Computed values

1. orthorhombic N₄ScTi₃ (space group Cmmm), neutral N-site vacancy: r²SCAN total magnetic moment change ΔM upon vacancy formation 0.00 μB